Calculated properties

r2SCAN+rVV10 predicts that a full inhibitor layer of (dimethylamino)dimethyl(octyl)silane (bound by SiMe2(nOct)(NMe2) → SiC12H28N* + ½ H2) on pristine TiN(100) (1.78 nm² periodic slab, molecular surface concentration 1.1 nm⁻²) (remark: this layer may not form) has a diameter of the largest gap after removing the most weakly bound molecule of 7.2 angstrom, a fractional surface coverage by the molecules' van der Waals spheres of 0.84, a widest opening diameter of 2.3 angstrom and a ⟨z_top⟩ of the adsorbed molecules relative to the surface of 5.7 angstrom.
transition-state theory on optB88-vdW//r2SCAN+rVV10 predicts that the reaction [C3H3N2]* + Ru(tmm)(CO)3 → [C3H3N2]Ru(tmm)(CO)2* + CO (Ru(tmm)(CO)3 = tricarbonyl(trimethylenemethane)ruthenium) at a full inhibitor layer of imidazole (bound by imidazole → C3H3N2* + ½ H2; 6.1 per nm²), less one molecule per cell, on clean Cu(111) (A = 1.48 nm², P = 10 Pa) (remark: not checked against measurements; the separated products may be too high; with estimated vibrations) has an activation energy from the local Arrhenius slope for gaseous product desorption at 250 °C of 0.75 eV and a log10[k_des(product) (s⁻¹)] at 250 °C of 7.2.